Simulation summary

Q: What does HSE give for AgNiRuF6 (P-31c)?
A: The electronic contribution to the dielectric constant is 2.57, the refractive index n is 1.60, the optical birefringence is 0.081, the electronic zero-frequency reflectivity R(0) is 0.054 and the electronic polarizability volume is 10.4 Å³ per formula unit.

Q: What does r²SCAN give for CsPdAlF6 (Pnma)?
A: The vibrational free energy at 50 K is 51 meV/atom, the vibrational free energy at 100 K is 48 meV/atom, the vibrational free energy at 200 K is 32 meV/atom, the vibrational free energy at 298 K is 8 meV/atom, the vibrational free energy at 600 K is -103 meV/atom and the vibrational free energy at 1000 K is -309 meV/atom.

Task: estimate the r²SCAN result for Eu2SiS4 (P21/m) (remark: has imaginary modes; without LO-TO splitting).
Answer: highest optical phonon frequency at Γ 540 cm^-1

Q: What does r2SCAN + spin-orbit coupling give for conduction electrons in Cd2OS (Cm) (remark: The undoped crystal's own electrons and holes change the coefficient by 10 μV/K or more up to 10¹⁸ per cm³ at 900 K, and the second set's often at heavier doping and lower temperature too. Those values hang on the gap, and on giving electrons and holes the same relaxation time. r2SCAN usually makes a gap too narrow. HSE06 gives these bands a gap of 1.19 eV)?
A: The thermoelectric power at 300 K and a carrier density of 1e+18 cm⁻³ is -220 uV/K, the thermoelectric power at 300 K and a carrier density of 1e+19 cm⁻³ is -77 uV/K and the thermoelectric power at 300 K and a carrier density of 1e+20 cm⁻³ is -24 uV/K.